Computed values

compound & symmetry & system & functional & remark & result \\
\hline
α-cristobalite SiO2(101) with 4.9 Q³ silanols/nm² & - & Cl atom (bonded to Nb; Cl-Nb 2.36 Å; one of 4 alike) of intact adsorbed NbCl5, coverage 0.61 per nm² & PBEsol ΔSCF on r2SCAN+rVV10 geometries & not checked against measurements & Cl 2p3/2 core-level shift relative to Cl bonded to Nb in gas-phase NbCl5 (heavy-atom neighbor at 2.27 Å) -1.44 eV \\
SiF/Mo(110) & - & - & rev-vdW-DF2 & - & net atoms-in-molecules (AIM) charge of the adsorbate -0.34 e; adsorbate-induced work function change, one adsorbate per 1.12 nm² 0.35 eV; highest harmonic vibrational frequency of the adsorbate 844 cm-1 \\
Al(CH3)2ClI on Al/Sc-terminated Al3Sc(111) & - & - & optB88-vdW//rev-vdW-DF2 & the same calculation in rev-vdW-DF2 missed its lab check; some starts fell apart, so it may be short-lived & formation energy relative to Al(s), CH4(g), HCl(g), HI(g) and H2(g) -3.18 eV \\
InGaZnO4 in the amorphous state & - & O atom (bonded to 1 In, 1 Ga and 1 Zn; to 1 In, 1 Ga and 2 Zn without the defect; 3.61 Å from the defect) at an O vacancy holding two H (charge 0; as one H on metal and a hydroxyl; the missing O was bonded to 3 In; nearest metals In at 2.0 Å, In at 2.1 Å, In at 2.3 Å, Zn at 3.0 Å and Zn at 3.2 Å) & LAK on r2SCAN geometries & such values missed their lab check; a learned potential made the glass; it may ionize in a larger cell; includes a lasting rearrangement of the glass & ¹⁷O quadrupolar coupling constant C_Q 5.37 MHz \\
gaseous Se(SMe)2⁺ & - & doublet, cation of: bis(methanethiolato)selenium & ωB97X-D3(BJ) & - & Se–S interatomic distance (central atom to ligand) 2.133 Å; θ(S–Se–S) 97 deg \\
zinc oxide ZnO & - & defect pair of gallium at the zinc position and a vacant zinc site, in the lowest form on its migration path & hybrid DFT (HSE06) & a rival form or path lies close; not checked against measurements & lowest eigenvalue of the elastic dipole tensor in charge state -1, with the Fermi level at the VBM (positive for lattice expansion) -0.2 eV; elastic dipole tensor, middle principal component, q = -1, E_F at VBM, positive if the defect expands the lattice 0.4 eV; largest principal value of the elastic dipole tensor in charge state -1 with the Fermi level at the VBM (positive for lattice expansion) 1.3 eV \\
gas-phase reaction Ru(Me-amd)2(CO)2 → Ru(Me-amd)2(CO) + CO & - & Me-amd: N,N'-dimethylacetamidinato & PBE0-D3(BJ) & this method missed its lab check & BDE_298 186.5 kJ/mol; ΔS(298 K, 1 bar) for the reaction 165 J/(mol K) \\
scission of surface-bound SiH2(CH3)2 into surface-bound SiH2CH3 and CH3 on Ru(0001) & - & - & r2SCAN+rVV10//rev-vdW-DF2 & the same calculation in rev-vdW-DF2 missed its lab check; it probably has a faster way to split; only an estimate, as no saddle converged; a reactant or product has no intact minimum & apparent activation energy relative to the gas-phase reactant -2.58 eV \\
gas-phase reaction SnMe3(NHEt) → SnMe3(NH2) + C2H4 & - & - & r2SCAN-D4//PBE0-D3(BJ) & not checked against measurements & heat of reaction at 298 K (ΔH, negative if exothermic) 66.7 kJ/mol \\
5-atom Rh cluster on bare β-Si3N4(0001) & - & lowest flat-lying form & r2SCAN+rVV10 & the surface is metastable, as it has a lower form; the flat form isn't level & shortest Rh-Rh internuclear distance in the cluster 2.49 Å; d_min(N_surf) 1.97 Å; cluster charge by Bader (QTAIM) partitioning -0.12 e; μ_spin(cluster), Hirshfeld 2.7 μB; adhesion energy of the cluster to the support, without cluster relaxation energy (positive = attractive) 18.85 eV \\
Ru_i in amorphous Zr2Al2O7 & - & charge +4, Fermi level at mid-gap, mean over cells' lowest sites & PBEsol on r2SCAN geometries & not checked against measurements; a learned potential made the glass & heat of solution relative to bulk Ru 4.11 eV; solution energy relative to an isolated Ru atom -3.65 eV \\
ZnS & F-43m & 30° Shockley partial, Burgers vector 1/6⟨112⟩, line along ⟨110⟩, glide plane (111), core structure: glide set, unreconstructed, dipole array with cores 18 Å apart & dielectric-dependent r2SCAN hybrid on r2SCAN geometries & the same calculation in HSE06 missed its lab check & highest occupied level relative to the bulk VBM, over both cores (bulk band gap 3.95 eV) 1.06 eV; lowest unoccupied state above the bulk valence band maximum, over both dislocation cores, for a bulk band gap of 3.95 eV 3.59 eV \\